Calculations on the (0001) face of barium titanium ruthenium oxide (BaTiRuO6) [#149] (half a plane of Ba termination above 3 O, from the bulk band edges) with HSE06 yield an electron affinity χ of 3.06 eV.
With r2SCAN with HSE06 band edges, we obtain for the point defect Er(Ba) in barium zirconium oxide (Ba3Zr2O7) [#139] (site 4e at 0 0 0.19) (remark: 4f levels left out) a donor level (+/0) above E_v of 4.68 eV and a donor level (+/0) below E_c of 0.00 eV.
With HSE06, we obtain for Si on Hf's site next to interstitial F in monoclinic HfO2 [P21/c] (remark: Si_Hf–F_i can rearrange into a lower defect) a metastable double acceptor level (-/2-) above E_v of 5.41 eV and a metastable double acceptor level (-/2-) below E_c of 0.28 eV.
Calculations on the point defect Hg(i) in mercury zinc sulfide (Hg3ZnS4) [#215] with HSE06 (remark: further charges may be stable) yield a double donor level (2+/+) above E_v of 1.03 eV, a double donor level (2+/+) below E_c of 0.01 eV, a donor level (+/0) above E_v of 1.04 eV and a donor level (+/0) below E_c of 0.00 eV.